Simulation summary

β-magnesium arsenide [#164] / r2SCAN meta-GGA / ρ: 3.49 g/cm^3 / E_hull (compound itself excluded from the hull): 31 meV/atom / cohesive energy: 2.94 eV/atom; vs lab value: Mg3As2 (cubic, Ia-3): density = 3.148 g/cm³ (298 K)
Ir3PbBi2 [#191] / r2SCAN meta-GGA / bulk modulus B0: 129 GPa